{"formula": "Li₄Sr₃Si₂N₆", "sg": "C2/m, monoclinic", "case": "gap: HSE06", "xc": "the Bethe-Salpeter equation (on r²SCAN's bands, from HSE06's gap)", "optical gap (first bright exciton, based on the HSE06 fundamental gap) [eV]": 2.89}
{"formula": "AgScO₂", "sg": "P6₃/mmc, hexagonal", "case": "gap: HSE06", "xc": "the Bethe-Salpeter equation (on r²SCAN's bands, from HSE06's gap)", "optical gap (first bright exciton, based on the HSE06 fundamental gap) [eV]": 4.07}